With r²SCAN, we obtain for LiLuCl4 (space group I41/a) an onset of strong absorption (10 per μm) of 5.660 eV, a reflectance at 589 nm of 9.954 %, a refractive index at 589 nm of 1.922, an extinction coefficient at 589 nm of 0.000, a refractive index at 193 nm of 2.638 and an extinction coefficient at 193 nm of 0.434.
Calculations on Na3SF (space group Pm-3m) with TM yield an onset of strong absorption (10 per μm) of 3.634 eV, a reflectance at 589 nm of 10.94 %, a refractive index at 589 nm of 1.989, an extinction coefficient at 589 nm of 0.000, a refractive index at 193 nm of 2.129 and an extinction coefficient at 193 nm of 1.635.
With HSE12s, we obtain for cubic inverse perovskite Ca3GeO (ε_biax = +3% in the (001) plane, all other strains zero) an onset of strong absorption (10 per μm) of 1.187 eV, a reflectance at 589 nm of 35.33 %, a refractive index at 589 nm of 3.402, an extinction coefficient at 589 nm of 1.290, a refractive index at 193 nm of 1.202 and an extinction coefficient at 193 nm of 1.471.
With HSE06, we obtain for Al4B2N2As3P (space group P1, triclinic) (external pressure of 15 GPa) an onset of strong absorption (10 per μm) of 3.254 eV, a reflectance at 589 nm of 25.00 %, a refractive index at 589 nm of 2.999, an extinction coefficient at 589 nm of 0.056, a refractive index at 193 nm of 3.147 and an extinction coefficient at 193 nm of 2.293.
Calculations on Zn2Cd2SSe2Te (space group Amm2) with PBEsol yield an onset of strong absorption (10 per μm) of 2.409 eV, a reflectance at 589 nm of 26.76 %, a refractive index at 589 nm of 3.119, an extinction coefficient at 589 nm of 0.261, a refractive index at 193 nm of 2.054 and an extinction coefficient at 193 nm of 2.081.
As measured, unstrained AgGaS2 (chalcopyrite, I-42d) has a refractive index of 2.4 (mid-infrared). With r2SCAN0, we obtain for chalcopyrite AgGaS2 (space group I-42d) (+3.6% biaxial strain in the (100) plane) an onset of strong absorption (10 per μm) of 4.133 eV, a reflectance at 589 nm of 16.70 %, a refractive index at 589 nm of 2.382, an extinction coefficient at 589 nm of 0.000, a refractive index at 193 nm of 2.740 and an extinction coefficient at 193 nm of 0.991.
Calculations on Sr2OTe (space group P4/nmm, tetragonal) with r²SCAN yield an onset of strong absorption (10 per μm) of 3.483 eV, a reflectance at 589 nm of 16.66 %, a refractive index at 589 nm of 2.380, an extinction coefficient at 589 nm of 0.000, a refractive index at 193 nm of 1.876 and an extinction coefficient at 193 nm of 1.669.
In experiments on unstrained SnS2 (P-3m1), the refractive index is 2.16 (along c). Calculations on 4H-stannic sulfide (space group P63mc, hexagonal) (+2% uniaxial deformation along [11-20]) with rev-vdW-DF2 yield an onset of strong absorption (10 per μm) of 1.999 eV, a reflectance at 589 nm of 32.96 %, a refractive index at 589 nm of 3.598, an extinction coefficient at 589 nm of 0.573, a refractive index at 193 nm of 1.774 and an extinction coefficient at 193 nm of 2.742.
With HSE06, we obtain for Sc2VAsO8 (space group Amm2, orthorhombic) (ε_biax = +2.25% in the (001) plane, all other strains zero) an onset of strong absorption (10 per μm) of 5.460 eV, a reflectance at 589 nm of 9.385 %, a refractive index at 589 nm of 1.883, an extinction coefficient at 589 nm of 0.000, a refractive index at 193 nm of 2.036 and an extinction coefficient at 193 nm of 0.552.
With MN12-SX, we obtain for CsKO8BrCl (space group R3m, rhombohedral) an onset of strong absorption (10 per μm) of 7.707 eV, a reflectance at 589 nm of 4.914 %, a refractive index at 589 nm of 1.570, an extinction coefficient at 589 nm of 0.000, a refractive index at 193 nm of 1.737 and an extinction coefficient at 193 nm of 0.002.
With r2SCAN+D4, we obtain for SiBr4 (space group I-43m) an onset of strong absorption (10 per μm) of 5.387 eV, a reflectance at 589 nm of 7.619 %, a refractive index at 589 nm of 1.762, an extinction coefficient at 589 nm of 0.000, a refractive index at 193 nm of 2.224 and an extinction coefficient at 193 nm of 0.584.
With r²SCAN, we obtain for CaZrNb2O8 (space group I-4m2, tetragonal) (+1.5% shear, axes [110] and [001]) an onset of strong absorption (10 per μm) of 4.718 eV, a reflectance at 589 nm of 13.55 %, a refractive index at 589 nm of 2.165, an extinction coefficient at 589 nm of 0.000, a refractive index at 193 nm of 2.532 and an extinction coefficient at 193 nm of 1.057.
With HLE17, we obtain for NaYbF3 (space group Pm-3m) an onset of strong absorption (10 per μm) of 8.324 eV, a reflectance at 589 nm of 1.893 %, a refractive index at 589 nm of 1.319, an extinction coefficient at 589 nm of 0.000, a refractive index at 193 nm of 1.391 and an extinction coefficient at 193 nm of 0.000.
Calculations on SnGe3Se3Te (space group Amm2) (+2% biaxial strain in the (100) plane, other dimensions held) with r2SCAN0 yield an onset of strong absorption (10 per μm) of 1.601 eV, a reflectance at 589 nm of 59.52 %, a refractive index at 589 nm of 6.796, an extinction coefficient at 589 nm of 2.524, a refractive index at 193 nm of 1.067 and an extinction coefficient at 193 nm of 2.128.
With r²SCAN, we obtain for BaZn2As2 (space group P-3m1, trigonal) (ε_biax = +2% in the (0001) plane) an onset of strong absorption (10 per μm) of 1.714 eV, a reflectance at 589 nm of 41.24 %, a refractive index at 589 nm of 4.079, a refractive index at 193 nm of 1.203 and an extinction coefficient at 193 nm of 2.323.
When unstrained WO3 (P21/c) is measured, the refractive index is 2.5 (single crystal, 298 K, mean of principal indices, modified Chaulnes method). With TPSSh, we obtain for alpha-tungstia (space group P4/ncc, tetragonal) (-1.5% uniaxial deformation along [001]) (remark: doubtful: the cell's symmetry or starting geometry may have kept it from a lower structure) an onset of strong absorption (10 per μm) of 2.600 eV, a reflectance at 589 nm of 24.44 %, a refractive index at 589 nm of 2.956, an extinction coefficient at 589 nm of 0.020, a refractive index at 193 nm of 1.139 and an extinction coefficient at 193 nm of 1.908.
Calculations on Zn2Cd2SeTe3 (space group Amm2) with PBEsol yield an onset of strong absorption (10 per μm) of 2.163 eV, a reflectance at 589 nm of 31.40 %, a refractive index at 589 nm of 3.495, an extinction coefficient at 589 nm of 0.417, a refractive index at 193 nm of 1.395 and an extinction coefficient at 193 nm of 2.365.
With GW (G₀W₀@HSE06), we obtain for Ag4C4N4Te3S (space group Pm) an onset of strong absorption (10 per μm) of 3.997 eV, a reflectance at 589 nm of 12.97 %, a refractive index at 589 nm of 2.126, a refractive index at 193 nm of 2.197 and an extinction coefficient at 193 nm of 1.441.
Calculations on Mg3Al2P4 (space group C2/c, monoclinic) with optB86b-vdW yield an onset of strong absorption (10 per μm) of 2.769 eV, a reflectance at 589 nm of 32.56 %, a refractive index at 589 nm of 3.657, an extinction coefficient at 589 nm of 0.033, a refractive index at 193 nm of 1.222 and an extinction coefficient at 193 nm of 2.685.
Calculations on Ba2SH2 (space group I4/mmm, tetragonal) (constrained to the Ra2SH2 lattice) with PBEsol yield an onset of strong absorption (10 per μm) of 3.046 eV, a reflectance at 589 nm of 18.74 %, a refractive index at 589 nm of 2.527, an extinction coefficient at 589 nm of 0.001, a refractive index at 193 nm of 1.519 and an extinction coefficient at 193 nm of 1.477.
Calculations on TeO2H2 (space group P4/mmm) (on the lattice of TeO2F2) with rev-vdW-DF2 yield an onset of strong absorption (10 per μm) of 4.693 eV, a reflectance at 589 nm of 7.416 %, a refractive index at 589 nm of 1.743, an extinction coefficient at 589 nm of 0.080, a refractive index at 193 nm of 1.743 and an extinction coefficient at 193 nm of 0.651.
Calculations on Na4AlGaF10 (space group C2/m, monoclinic) (+1.8% shear, axes [100] and [010]) with CAM-B3LYP yield an onset of strong absorption (10 per μm) of 12.26 eV, a reflectance at 589 nm of 1.382 %, a refractive index at 589 nm of 1.266, an extinction coefficient at 589 nm of 0.000, a refractive index at 193 nm of 1.292 and an extinction coefficient at 193 nm of 0.000.
Calculations on AuGa2PSe2 (space group I-4m2, tetragonal) with TASK yield an onset of strong absorption (10 per μm) of 1.845 eV, a reflectance at 589 nm of 26.33 %, a refractive index at 589 nm of 2.990, an extinction coefficient at 589 nm of 0.559, a refractive index at 193 nm of 2.310 and an extinction coefficient at 193 nm of 1.706.
With TASK, we obtain for HIrS2 (space group Pmn21, orthorhombic) an onset of strong absorption (10 per μm) of 1.524 eV, a refractive index at 193 nm of 2.124 and an extinction coefficient at 193 nm of 1.120.